PET-OMAD-S (machine-learned potential) predicts that GaSrSb (space group R3, No. 146) has a formation energy from the elements of -0.48 eV per atom.